compound; symmetry; case; theory; result
monoclinic Cd₄S₃Se; Cm, No. 8; (001) plane strained biaxially by -3%; PBE; volume 26 Å³/atom
rhombohedral VNbCN; R3m, No. 160; -2.4% equibiaxial strain in (0001), other strain components zero; r2SCAN; "mean distance to the nearest neighbour 2.076 Å; shortest distance from V to its first shell of neighbours 1.998 Å; longest distance from V to its first shell of neighbours 2.162 Å"
hexagonal W₂CSi; P-6m2, No. 187; -; PBEsol; volume 12 Å³/atom
HoV9Ge4; I4/mcm; -; PBE; energy of formation -0.2 eV/atom